Simulation summary

zirconium(IV) silicate (ZrSiO₄) (I4₁/amd, No. 141), lanthanum-for-zirconium substitution next to a lanthanum-for-zirconium substitution, charge +2, spin 2, about C2 symmetry, nucleus: O with 1 Si at 1.65 Å and 1 Zr at 2.12 Å, with the most spin, mean of 2 alike / HSE06 (remark: the defect's images may have set the spin's place) / p-projected spin magnetization within the atom's PAW sphere 0.505 electrons
low quartz (silicon(IV) oxide), phosphorus-for-silicon substitution next to a sulfur-for-oxygen substitution, charge 0, spin 1/2, about C1 symmetry, nucleus: O with 1 P at 1.63 Å and 1 Si at 1.64 Å, 1.63 Å from the atom with the most spin / HSE06 (remark: this charge is never the stable one) / p-projected spin magnetization within the atom's PAW sphere 0.114 electrons
rutile germanium oxide, chromium-for-germanium substitution, charge +1, spin 1/2, about D2h symmetry, nucleus: O with 1 Cr at 1.88 Å and 2 Ge at 1.91 Å, 1.88 Å from the atom with the most spin, mean of 2 alike / HSE06 / p-projected spin magnetization within the atom's PAW sphere -0.031 electrons
alpha-aluminium oxide, gallium-for-aluminum substitution next to a zirconium-for-aluminum substitution, charge 0, spin 1/2, about C1 symmetry, nucleus: O with 2 Al at 1.82 to 1.86 Å, 1 Ga at 2.07 Å and 1 Zr at 2.19 Å, 2.19 Å from the atom with the most spin / HSE06 (remark: this charge is never the stable one) / p-projected spin magnetization within the atom's PAW sphere 0.010 electrons
bixbyite In2O3 (Ia-3), Ge on In's site next to Zn on In's site, charge +1, spin 1/2, on the In site with 6 O at a mean 2.18 Å and the In site with 6 O at a mean 2.19 Å, about C1 symmetry, nucleus: O with 1 Zn at 2.19 Å and 3 In at 2.26 to 2.43 Å, with the most spin / HSE06 (remark: a lower, rearranged state exists) / p-projected spin magnetization within the atom's PAW sphere 0.558 electrons
wurtzite aluminium nitride (P6₃mc, No. 186), titanium-for-aluminum substitution next to interstitial hydrogen, charge -2, spin 1, about Cs symmetry, nucleus: N with 3 Al at 1.81 to 1.84 Å and 1 Ti at 2.19 Å, 2.19 Å from the atom with the most spin / HSE06 / p-projected spin magnetization within the atom's PAW sphere 0.003 electrons
magnesium monoxide (MgO) (Fm3̄m, No. 225), gallium-for-magnesium substitution next to a gallium-for-magnesium substitution, charge -1, spin 1/2, about C2h symmetry, nucleus: O with 4 Mg at 1.90 to 2.12 Å and 1 Ga at 2.13 Å, 2.13 Å from the atom with the most spin, mean of 2 alike / HSE06 (remark: this charge is never the stable one) / p-projected spin magnetization within the atom's PAW sphere 0.032 electrons
hafnium zirconate (HfZrO₄) (Pc, No. 7), magnesium-for-hafnium substitution next to a silicon-for-hafnium substitution, polar orthorhombic phase, Hf and Zr in alternate (001) planes, charge -1, spin 1/2, about C1 symmetry, nucleus: O with 1 Si at 1.60 Å and 1 Zr at 2.20 Å, 2.72 Å from the atom with the most spin / HSE06 (remark: this charge is never the stable one) / p-projected spin magnetization within the atom's PAW sphere 0.034 electrons
anatase TiO2 (I41/amd), Cr on Ti's site, charge 0, spin 1, about C2v symmetry, nucleus: O with 1 Cr at 1.77 Å and 2 Ti at 2.04 Å, 1.77 Å from the atom with the most spin / HSE06 / p-projected spin magnetization within the atom's PAW sphere -0.095 electrons
hafnium dioxide (HfO₂) (Pca2₁, No. 29), fluorine-for-oxygen substitution next to a nitrogen-for-oxygen substitution, charge +1, spin 1/2, on the O site with 3 Hf at a mean 2.10 Å and the O site with 3 Hf at a mean 2.10 Å, about C1 symmetry, nucleus: N with 3 Hf at 2.10 to 2.20 Å, part of the defect and with the most spin / HSE06 (remark: the electron may be partly the host's own) / p-projected spin magnetization within the atom's PAW sphere 0.525 electrons
wurtzite gallium mononitride, interstitial rhodium, charge +2, spin 1/2, about Cs symmetry, nucleus: N with 4 Ga at 1.94 to 2.06 Å and 1 Rh at 2.28 Å, 2.28 Å from the atom with the most spin / HSE06 / p-projected spin magnetization within the atom's PAW sphere 0.068 electrons
C-type yttrium(III) oxide, titanium-for-yttrium substitution, charge +2, spin 1/2, on the Y site with 6 O at a mean 2.28 Å, about C1 symmetry, nucleus: O with 1 Ti at 1.96 Å and 3 Y at 2.39 to 2.53 Å, 2.94 Å from the atom with the most spin / HSE06 / p-projected spin magnetization within the atom's PAW sphere 0.034 electrons
β-gallia (C2/m, No. 12), beryllium-for-gallium substitution next to a calcium-for-gallium substitution, charge -1, spin 1/2, on the Ga site with 4 O at a mean 1.84 Å and the Ga site with 6 O at a mean 2.00 Å, about C1 symmetry, nucleus: O with 1 Be at 1.73 Å, 1 Ga at 2.06 Å and 1 Ca at 2.33 Å, with the most spin / HSE06 / p-projected spin magnetization within the atom's PAW sphere 0.679 electrons
monoclinic zirconium oxide, platinum-for-zirconium substitution, charge +2, spin 1, about C1 symmetry, nucleus: O with 1 Pt at 1.98 Å and 3 Zr at 2.24 to 2.45 Å, 2.94 Å from the atom with the most spin / HSE06 (remark: a lower, rearranged state exists) / p-projected spin magnetization within the atom's PAW sphere 0.110 electrons
h-boron nitride (P6₃/mmc, No. 194), carbon-for-nitrogen substitution next to a silicon-for-boron substitution, at the measured lattice, charge +1, spin 1/2, about Cs symmetry, nucleus: N with 3 B at 1.43 to 1.46 Å, 2.47 Å from the atom with the most spin, mean of 2 alike / HSE06 / p-projected spin magnetization within the atom's PAW sphere 0.024 electrons
antiferrodistortive strontium titanium oxide, silver-for-titanium substitution, charge -1, spin 1, about C1 symmetry, nucleus: O with 1 Ti at 1.88 Å, 1 Ag at 2.08 Å and 4 Sr at 2.59 to 2.92 Å, 2.08 Å from the atom with the most spin, mean of 3 alike / HSE06 (remark: some of the distortion may be the host's own) / p-projected spin magnetization within the atom's PAW sphere 0.153 electrons